Computed values

Task: estimate the DFT-r2SCAN result for Ac2SbTe (space group P4/mmm, no. 123).
Answer: net spin moment 0.00 Bohr magnetons per atom

Q: What does DFT-r2SCAN give for BaMo2As2 (space group P-3m1, no. 164)?
A: The net spin moment is 0.00 Bohr magnetons per atom.

Task: estimate the DFT-HSE06 result for rock-salt BaO.
Answer: net spin moment 0.00 Bohr magnetons per atom

Q: What does BEEF-vdW give for Zr2HSe (space group P3m1, no. 156)?
A: The net spin moment is 0.00 Bohr magnetons per atom.

Q: What does r2SCAN+rVV10 give for Hf2ReAl (space group Fm-3m, no. 225)?
A: The net spin moment is 0.00 Bohr magnetons per atom.

Q: What does DFT-r2SCAN give for TiRhAs (space group Pnma)?
A: The net spin moment is 0.00 Bohr magnetons per atom.

Q: What does DFT-PBE give for CsLaRu4P4 (space group P4/mmm, no. 123)?
A: The net spin moment is 0.00 Bohr magnetons per atom.

Q: What does DFT-r2SCAN give for K2ThH6 (space group P-62m, no. 189)?
A: The net spin moment is 0.00 Bohr magnetons per atom.

Task: estimate the r2SCAN+rVV10 result for SrPbSnF6 (space group P4/nmm).
Answer: net spin moment 0.00 Bohr magnetons per atom

Task: estimate the DFT-r2SCAN result for NdRhSn2 (space group Cmcm) (remark: 4f moments left out).
Answer: net spin moment 0.00 Bohr magnetons per atom

Task: estimate the DFT-r2SCAN result for RaIr2Si2 (space group I4/mmm).
Answer: net spin moment 0.00 Bohr magnetons per atom

Q: What does DFT-r2SCAN give for ZrIrSn (space group P-62m)?
A: The net spin moment is 0.00 Bohr magnetons per atom.